Compound & Case & Functional & Remark & O 1s XPS binding energy shift (initial-state approximation) referenced to the mean of all O sites in the defect-free film [eV] & Initial-state O 1s core-level shift (CLS) from the same atom's binding energy in the pristine structure [eV] \\
\hline
amorphous InGaZnO4 & O atom (bonded to 3 In; to 3 In and 1 Ga without the defect; 3.06 Å from the defect) at an O vacancy (charge +2; the missing O was bonded to 1 In, 1 Ga and 1 Zn; nearest metals Ga at 2.3 Å, In at 2.5 Å, Zn at 2.7 Å, Ga at 2.7 Å and Ga at 3.2 Å) & DFT (r2SCAN) & not checked against measurements; a learned potential made the glass; without the cell's charged background, about 0.2 eV higher per unit of positive charge; with the core hole its sign may differ & 0.03 & 0.04 \\
In-Ga-Zn oxide (amorphous, 1:2:1 metal atomic ratio) & O atom (bonded to 1 In, 2 Ga and 1 Zn; 2.92 Å from the defect) at an O vacancy (charge 0; the missing O was bonded to 3 Ga; nearest metals Ga at 1.5 Å, Ga at 1.7 Å, Ga at 2.6 Å, Ga at 3.4 Å and Zn at 3.4 Å) & DFT (r2SCAN) & not checked against measurements; a learned potential made the glass; with the core hole its sign may differ & 0.58 & -0.13 \\
In-Ga-Zn oxide (amorphous, 1:3:2 metal atomic ratio) & O atom (bonded to 1 In and 2 Ga; 2.63 Å from the defect) at an O vacancy (charge 0; the missing O was bonded to 1 In and 2 Ga; nearest metals Ga at 1.5 Å, Ga at 1.6 Å, In at 2.7 Å, Zn at 3.3 Å and In at 3.5 Å) & DFT (r2SCAN) & not checked against measurements; a learned potential made the glass; with the core hole its sign may differ & -0.13 & -0.03 \\
amorphous Ga-Zn-O with Ga:Zn = 2:1 & O atom (bonded to 2 Ga and 1 Zn; 3.42 Å from the defect) at an O vacancy holding one H (charge -1; as H on metal; the missing O was bonded to 2 Ga and 1 Zn; nearest metals Ga at 1.4 Å, Zn at 1.5 Å, Ga at 2.1 Å, Zn at 3.1 Å and Ga at 3.3 Å) & DFT (r2SCAN) & not checked against measurements; a learned potential made the glass; metals trap two of the electrons, and in HSE06 such forms are almost never as stable as charge +1; without the cell's charged background, about 0.2 eV higher per unit of positive charge; with the core hole its sign may differ & 0.13 & -0.17 \\
amorphous In-Ga-Zn oxide (In:Ga:Zn = 2:1:3) & O atom (bonded to 3 In and 1 Zn; 2.99 Å from the defect) at interstitial H (charge -1; as a hydroxyl; nearest metals Zn at 2.5 Å, Zn at 2.6 Å, In at 2.7 Å, In at 2.9 Å and Zn at 2.9 Å) & DFT (r2SCAN) & not checked against measurements; a learned potential made the glass; it may ionize in a larger cell; metals trap two of the electrons, and in HSE06 such forms are almost never as stable as charge +1; without the cell's charged background, about 0.2 eV higher per unit of positive charge; with the core hole its sign may differ & 0.10 & -0.28 \\
In-Ga-Zn oxide (amorphous, 4:1:1 metal atomic ratio) & O atom (neighbours Ga at 1.84 Å (which has 4 O), In at 2.08 Å (5 O), In at 2.14 Å (5 O), Zn at 2.32 Å (5 O); 2.85 Å from the defect) at an O vacancy holding two H (charge 0; as two H on metals; the missing O was bonded to 2 In, 1 Ga and 1 Zn; nearest metals Ga at 2.0 Å, In at 2.4 Å, Zn at 2.4 Å, In at 2.5 Å and In at 3.2 Å) & DFT (r2SCAN) & not checked against measurements; a learned potential made the glass; with the core hole its sign may differ & 0.66 & 0.54 \\
In-Ga-Zn oxide (amorphous, 3:1:2 metal atomic ratio) & O atom (bonded to 3 In and 1 Ga; 2.16 Å from the defect) at an O vacancy holding one H (charge +1; as H on metal; the missing O was bonded to 4 In; nearest metals In at 2.0 Å, In at 2.3 Å, In at 2.4 Å, In at 2.4 Å and In at 3.4 Å) & DFT (r2SCAN) & not checked against measurements; a learned potential made the glass; the structure isn't a minimum in HSE06; includes a lasting rearrangement of the glass; without the cell's charged background, about 0.2 eV higher per unit of positive charge; with the core hole its sign may differ & 0.48 & -0.13 \\